Simulation summary

With rev-vdW-DF2//r²SCAN+rVV10, we obtain for the reaction Ru(tmm)(CO)3 → Ru(tmm)(CO)2* + CO (Ru(tmm)(CO)3 = tricarbonyl(trimethylenemethane)ruthenium) at a full inhibitor layer of pivalic acid (bound by tBuCOOH + OH* → C5H9O2* + H2O; 0.7 per nm²) on SiOCH model surface of methylated a-SiO2 (2.8 Si-CH3/nm², 1.4 OH/nm²) (1.45 nm² periodic slab model) (remark: not checked against measurements; a spectator ligand has slipped on or left its metal; from a constrained structure, not a true saddle; one patch of a glass that a learned potential made; the constraint may raise the top; the slab may have a lower form; the true top may be higher) a saddle-point energy relative to the isolated reactants of 1.97 eV, a surface reaction barrier starting from the adsorbed state of 2.46 eV and a change in transition-state energy due to the inhibitor (inhibited − uninhibited, most favorable site on each) of 0.76 eV.